Calculated properties

hydroxylated (101) face of α-cristobalite SiO₂ with 4.9 OH nm⁻² present as single silanols, band of the bend of OH bonded to Si (mixed with the Si-O stretch of OH bonded to Si; motion of the slab's own bonds; 3 modes per cell) at the reacting site before the step O-H* + Si(nPr)(OMe)3 → O-Si(OMe)3* + C3H8, lateral cell size 1.6 nm²
functional: DFT (PBEsol)
remark: not checked against measurements
IR band intensity per simulation cell (electric field along the surface normal): 37 km/mol

amorphous InGaZnO₄ with 6.9 OH/nm², band of the C-N stretch of NH bonded to C and Si (mixed with the rock of CH3 bonded to C; Si-N stretch of NH bonded to C and Si; one mode per cell) at the reacting site before the step O-H* + O-SiH2(NHtBu)* → (O)2SiH2* + tBuNH2 (earlier: SiH2(NHtBu)2 binds at O-H and loses NHtBu as tBuNH2), lateral cell size 1.2 nm²
functional: DFT (PBEsol)
remark: not checked against measurements; one small patch, and a learned potential made the glass
IR band intensity per simulation cell (electric field along the surface normal): 3.6 km/mol

clean Si0.25Ge0.75(001)-2×1, band of the Si-H stretch of SiH bonded to two Ge and Si (one mode per cell) at the reacting site after the step AsH3(g) → AsH2* + H* (at the two atoms of one dimer (bare Si and bare Si)), 2.5 nm² cell
functional: r²SCAN+rVV10
remark: not checked against measurements; the product may have lower forms
IR band intensity per simulation cell (electric field along the surface normal): 14 km/mol

amorphous Al₂O₃ with 7.2 OH/nm², band of the bend of OH bonded to Al (mixed with the antisymmetric Al-O stretch of OH bonded to three Al; the lower in wavenumber of 2 such; one mode per cell) at the reacting site before the step O-H* + HfCl4 → O-HfCl3* + HCl, lateral cell size 1.1 nm²
functional: DFT (PBEsol)
remark: not checked against measurements; one small patch, and a learned potential made the glass; other bonds also changed, which the equation doesn't show; less sure, as it couples to atoms that were held; rough, from few k-points
IIR per cell (in-plane, x + y): 68 km/mol

uncovered (110) face of molybdenum, band of the rock of CH3 bonded to Mo and Si (mixed with the rock of CH3 bonded to Si; the higher in wavenumber of 2 such; one mode per cell) at the reacting site before the step F* + SiMe3* → SiMe3F (earlier: SiMe3F dissociates at its bond to F), lateral cell size 1.1 nm²
functional: rev-vdW-DF2
remark: not checked against measurements
IR band intensity per simulation cell (electric field along the surface normal): 29 km/mol

Si(111), with one H on each top Si atom, band of the symmetric C-H stretch of CH3 bonded to C (3 modes per cell) at the reacting site after the step Si-H* + Hf(NEtMe)4 → Si-Hf(NEtMe)3* + HNEtMe, 1.2 nm² cell
functional: rev-vdW-DF2
remark: not checked against measurements; the product may have lower forms
IR band intensity per simulation cell (electric field along the surface normal): 0.1 km/mol

hydroxylated monoclinic HfO2(-111), with 2.3 terminal OH and 2.3 bridging OH per nm², band of the skeletal bend at CH bonded to two C and Ru (mixed with the antisymmetric Ru-C stretch of CH bonded to two C and Ru; 2 modes per cell) at the reacting site after the step O-H* + RuCp2 → O-Ru(C5H5)* + CpH, 1.3 nm² cell
functional: r²SCAN+rVV10
remark: not checked against measurements; the product may have lower forms
IR band intensity per simulation cell (electric field along the surface normal): 16 km/mol

β-Si₃N₄(0001) with 6.0 NH₂/nm² and 6.0 NH/nm², band of the Mo-N stretch of N bonded to C and Mo (mixed with the C-N stretch of N bonded to C and Mo; bend of NH bonded to Mo and Si; one mode per cell) at the reacting site after the step N-H* + Mo(NtBu)2(NMe2)2 → N-Mo(NtBu)2(NMe2)* + HNMe2, lateral cell size 1.5 nm²
functional: rev-vdW-DF2
remark: not checked against measurements; the product may have lower forms
IR band intensity per simulation cell (electric field along the surface normal): 21 km/mol

hydroxylated monoclinic ZrO₂(1̄11) (bridging OH density 4.5 nm⁻²), band of the O-H stretch of OH bonded to two Zr (one mode per cell) at the reacting site after the step O-H* + HfCl4 → O-HfCl3* + HCl, lateral cell size 1.3 nm²
functional: r²SCAN+rVV10
remark: not checked against measurements; the product may have lower forms
IR band intensity per simulation cell (electric field along the surface normal): 22 km/mol

Ru(0001) with a (2×2) O adlayer at quarter-monolayer coverage in hcp hollows, band of the skeletal bend at N bonded to two C, Ru and Ti (mixed with the Ti-N stretch of N bonded to two C, Ru and Ti; the higher in wavenumber of 2 such; one mode per cell) at the reacting site after the step Ti(NMe2)4 → Ti(NMe2)3* + NMe2*, lateral cell size 1.0 nm²
functional: DFT (PBEsol)
remark: not checked against measurements; the product may have lower forms
IR band intensity per simulation cell (electric field along the surface normal): 0.0 km/mol

uncovered (0001) face of cobalt, band of the N-H stretch of NH bonded to C and two Co (one mode per cell) at the reacting site after the step aniline → NHPh* + H* (aniline dissociates at a bond to H), lateral cell size 0.8 nm²
functional: rev-vdW-DF2
remark: not checked against measurements; the product may have lower forms
IR band intensity per simulation cell (electric field along the surface normal): 1.1 km/mol

clean p(2×2)-reconstructed Ge(100) surface with asymmetric dimers, band of the symmetric C-H stretch of CH3 bonded to N (one mode per cell) at the reacting site after the step SiMe3(NMe2) → SiMe3* + NMe2*, lateral cell size 1.3 nm²
functional: r²SCAN+rVV10
remark: not checked against measurements; the product may have lower forms
IR band intensity per simulation cell (electric field along the surface normal): 8.6 km/mol